When Ga migration by the vacancy mechanism in TbGa2 [P6/mmm] (path: the easiest that leads in all three directions) is calculated with r2SCAN on a learned potential's paths, the migration energy for three-dimensional diffusion is 1.55 eV.
When strontium diffusion via vacancies in strontium orthogermanate (Sr₂GeO₄) [P2₁/c] (ion charge: 2, path: the easiest that leads in all three directions) is calculated with r2SCAN on a learned potential's paths, the migration energy for three-dimensional diffusion is 1.80 eV.
When Ba migration by the vacancy mechanism in Ba2InAlO5 [P63/mmc] (charge: 2, path: the easiest that leads in all three directions) is calculated with r2SCAN on a learned potential's paths, the migration energy for three-dimensional diffusion is 2.76 eV.
We ran r2SCAN on a learned potential's paths on manganese diffusion via vacancies in hexagonal Mn₃Ge [P6₃/mmc] (path: the easiest that leads in all three directions) and found that its migration energy for three-dimensional diffusion is 1.10 eV.
When calcium diffusion via vacancies in CaPtGe₂ [Immm] (path: the easiest that leads in all three directions) is calculated with r2SCAN on a learned potential's paths, the migration energy for three-dimensional diffusion is 3.69 eV.
We ran r2SCAN on a learned potential's paths on lanthanum diffusion via vacancies in LaRhC₂ [P4₁] (path: the easiest that leads in all three directions) and found that its migration energy for three-dimensional diffusion is 2.39 eV.
We ran r2SCAN on a learned potential's paths on silicon hopping between interstitial positions in C49 titanium disilicide [Cmcm] (path: the easiest that leads in all three directions) and found that its migration energy for three-dimensional diffusion is 1.82 eV.
We ran r2SCAN on a learned potential's paths on Mn migration by the vacancy mechanism in hexagonal Mn3Sn [P63/mmc] (path: the easiest that leads in all three directions) and found that its migration energy for three-dimensional diffusion is 1.05 eV.
We ran r2SCAN+rVV10 on a learned potential's paths on Ni migration by the interstitial mechanism in Ni2SbTe2 [P63/mmc] (path: the easiest that leads in all three directions) and found that its migration energy for three-dimensional diffusion is 1.91 eV.
When oxygen diffusion via vacancies in thoreaulite (SnTa₂O₆) (ion charge: -2, path: the easiest that leads in all three directions) is calculated with r2SCAN on a learned potential's paths, the migration energy for three-dimensional diffusion is 2.00 eV.
We ran r2SCAN on a learned potential's paths on Ni migration by the interstitial mechanism in Mg2Ni3Si [R-3m] (path: the easiest that leads in all three directions) and found that its migration energy for three-dimensional diffusion is 0.63 eV.
We ran r2SCAN on a learned potential's paths on oxygen diffusion via vacancies in strontium tin oxide (SrSnO₃) [Imma] (ion charge: -2, path: the easiest that leads in all three directions) and found that its migration energy for three-dimensional diffusion is 0.74 eV.